Calculated properties

Crystal & Symmetry & Case & Method & Remark & Result \\
\hline
Al$_3$N$_4$Y & Cm, monoclinic & boron substitutional on yttrium, ordered phase of the alloy & DFT-HSE06 & - & highest thermodynamically stable charge state 2 e; minimum stable charge state 0.00 e \\
NO on Se's site in free-standing monolayer 2H-WSe2 & - & - & dielectric-dependent range-separated hybrid r2SCAN & - & q$_{max}$ (stable charge states) 1 e; lowest stable charge state -1 e \\
ZB AsGa & - & interstitial tungsten atom & DD-RSH-CAM & a lower state may be missing; a charge may not be stable; this method missed its lab check & highest thermodynamically stable charge state 3 e \\
HfO$_4$Zr & Cmmm, orthorhombic & zinc substitutional on zirconium & r2SCAN with HSE06 band edges & - & highest thermodynamically stable charge state 3 e; minimum stable charge state -2 e \\
cubic SeZn & - & ruthenium substitutional on zinc & r2SCAN with HSE06 band edges & - & highest thermodynamically stable charge state 2 e; minimum stable charge state -1 e \\
zinc-blende TeZn & - & silicon substitutional on tellurium & r2SCAN+rVV10 with HSE06 band edges & a further charge may be stable & highest thermodynamically stable charge state 0.00 e; minimum stable charge state -2 e \\
ZB AsIn & - & interstitial potassium atom & DD-RSH-CAM & a lower state may be missing; this method missed its lab check & highest thermodynamically stable charge state 1 e; minimum stable charge state 0.00 e \\
alpha-AlF$_3$ & R-3c, rhombohedral & nickel substitutional on aluminum & DFT-HSE06 & a further charge may be stable; this method missed its lab check & highest thermodynamically stable charge state 1 e; minimum stable charge state -1 e \\
3C-CSi & - & strontium substitutional on silicon & DD-RSH-CAM & - & highest thermodynamically stable charge state 2 e \\
wurtzite GaN & P6$_3$mc, hexagonal & molybdenum substitutional on gallium & DFT-HSE06 & a further charge may be stable & highest thermodynamically stable charge state 3 e; minimum stable charge state 0.00 e \\
rhombohedral Bi$_2$Te$_3$ & R-3m, rhombohedral & interstitial boron atom & DFT-HSE06 & a lower state may be missing; this method missed its lab check & highest thermodynamically stable charge state 3 e; minimum stable charge state 0.00 e \\
bixbyite In$_2$O$_3$ & - & beryllium substitutional on indium, 24d Wyckoff site with 6 oxygen neighbors, average site–O distance 2.19 Å & DD-RSH-CAM & this method missed its lab check & highest thermodynamically stable charge state 3 e; minimum stable charge state -1 e \\
CdI2-type HfS$_2$ & - & fluorine substitutional on sulfur & r2SCAN+rVV10 with HSE06 band edges & a further charge may be stable; this method missed its lab check & highest thermodynamically stable charge state 1 e; minimum stable charge state 0.00 e \\
C & Fd-3m & Sn on C's site & DD-RSH-CAM & - & highest thermodynamically stable charge state 1 e; minimum stable charge state 0.00 e \\
GaInO$_4$Zn & R3m, rhombohedral & germanium substitutional on zinc & DFT-HSE06 & a further charge may be stable & highest thermodynamically stable charge state 2 e; minimum stable charge state 0.00 e \\
zinc-blende GaP & F-43m, cubic & interstitial fluorine atom & DFT-HSE06 & a lower state may be missing; this method missed its lab check & highest thermodynamically stable charge state 1 e; minimum stable charge state -1 e \\
alpha-GeTe & R3m & Na on Ge's site & DD-RSH-CAM & this method missed its lab check & highest thermodynamically stable charge state 0.00 e; minimum stable charge state -1 e \\
ferroelectric LiNbO$_3$ & - & lanthanum substitutional on lithium & DD-RSH-CAM & the carriers may be the host's own; a charge may not be stable; a further charge may be stable & highest thermodynamically stable charge state 3 e \\
zircon-type O$_4$SiZr & - & iridium substitutional on zirconium & DD-RSH-CAM & a further charge may be stable & highest thermodynamically stable charge state 2 e; minimum stable charge state -3 e \\
Al$_2$MgO$_4$ spinel & Fd-3m, cubic & nitrogen substitutional on oxygen & r2SCAN with HSE06 band edges & the carriers may be the host's own; a charge may not be stable; this method missed its lab check & highest thermodynamically stable charge state 4 e \\
o-HfO$_2$ & Pca2$_1$, orthorhombic & arsenic substitutional on oxygen, lattice site of multiplicity 4 and Wyckoff letter a, bonded to 3 Hf and 1 O, bond lengths averaging 2.21 Å & r2SCAN with HSE06 band edges & a further charge may be stable; this method missed its lab check & highest thermodynamically stable charge state 5 e; minimum stable charge state -1 e \\
monoclinic O$_2$Zr & P2$_1$/c, monoclinic & lithium substitutional on zirconium & r2SCAN with HSE06 band edges & - & highest thermodynamically stable charge state 1 e; minimum stable charge state -3 e \\
rutile MgF2 & P42/mnm & Sc on Mg's site & DD-RSH-CAM & this method missed its lab check & highest thermodynamically stable charge state 1 e \\
CN$_4$Si$_2$ & Aea2, orthorhombic & aluminum substitutional on silicon & DD-RSH-CAM & a lower state may be missing; a further charge may be stable; this method missed its lab check & highest thermodynamically stable charge state 1 e; minimum stable charge state -1 e \\